{"formula": "Al4As3Sb", "sg": "Amm2", "xc": "SevenNet-0 (machine-learned potential)", "E_f [eV atom⁻¹]": -0.4}
{"formula": "Hf3ZrSSe7", "sg": "Cm", "case": "isolated sheet, 2L", "xc": "PW91", "ionisation energy [eV]": 5.5}
{"formula": "Zr4TiC5", "sg": "C2/m", "case": "(100)-oriented surface, 4.7-Å-thick slab", "xc": "PET-MAD-S 1.6 (machine-learned potential)", "surface energy per unit area [J/m²]": 3.9}
{"formula": "InGaSSe", "sg": "R3m", "case": "sheet, 1 layer", "xc": "PBE+D3(BJ)", "theoretical smallest valence-to-conduction band gap at the same k-point [eV]": 1.300}
{"formula": "Hf3Ti3N4O6", "sg": "Amm2", "case": "Cl substituting for O (next to 4 Ti), 16.7% Cl", "xc": "LDA", "total magnetization of the cell [μ_B]": 1, "highest spin moment of any atom [μ_B]": 0.455}
{"formula": "Nb5Se4", "sg": "I4/m", "case": "neutral Nb vacancy (12-fold site), 27-atom cell, Nb-rich", "xc": "PET-OMat-S (machine-learned potential)", "defect formation enthalpy ΔHf [eV]": 1.6}
{"formula": "wurtzite cadmium monoxide", "case": "substitutional Ag impurity at the Cd site, -1% equibiaxial strain parallel to (0001), Ag doping level 12.5%", "xc": "r2SCAN", "total magnetization of the cell [μ_B]": 1.031, "highest spin moment of any atom [μ_B]": 0.332}
{"formula": "RuCu3Al8", "sg": "C222", "case": "substitutional Zn impurity at the Cu site (site 2 of 3), on 1 of 9 sublattice sites", "xc": "PBEsol", "near-Fermi-level density of states (DOS, window half-width ≈ 0.4 eV) [states/eV per atom]": 0.389}
{"formula": "BiSb3Se3Te3", "sg": "Cm", "xc": "rev-vdW-DF2", "lattice parameter a [Å]": 7.294, "unit cell dimension b [Å]": 4.211, "length of lattice vector c [Å]": 19.86}
{"formula": "SnGeO4", "sg": "Cmmm", "xc": "PBEsol", "Hill-averaged shear modulus GH [GPa]": 105.2, "VRH Young's modulus [GPa]": 270.7}
{"formula": "wurtzite SiGe", "sg": "P6_3mc", "case": "(11-20)-oriented surface, 7.8 Å slab, dangling bonds saturated with H", "xc": "PBEsol", "E_vac − E_CBM [eV]": 3.1}
{"formula": "Zn2GaAl3O8", "sg": "R-3m", "case": "neutral Zn vacancy, 28-atom cell", "xc": "PBEsol", "mean outward displacement of first-shell atoms from the defect site [Å]": 0.085, "greatest distance moved by any host atom [Å]": 0.106}
{"formula": "NiSi", "case": "(001) film, about 9 Å thick, with Pt for the outermost Ni", "xc": "PBEsol", "work function Φ [eV]": 4.9}
{"formula": "hexagonal lutetium(III) oxide", "case": "substitutional Sc impurity at the Lu site, 1-in-12 doping, with -1.5% equibiaxial strain parallel to (0001)", "xc": "PBEsol", "lattice parameter a [Å]": 3.510, "length of lattice vector c [Å]": 5.795, "average distance from the dopant site to its 7 nearest neighbors [Å]": 2.277, "relative change in mean atomic volume [%]": -0.324}
{"formula": "B11 ZrAg", "sg": "P4/nmm", "case": "(001)-oriented surface, 6.5-Å-thick slab", "xc": "r²SCAN+rVV10", "surface energy per unit area [J/m²]": 2.8}
{"formula": "Pb2SnS3", "sg": "P2_1/m", "case": "(010)-oriented surface, 6.3-Å-thick slab", "xc": "HSE06@PBE", "theoretical smallest valence-to-conduction band gap at the same k-point [eV]": 1.185}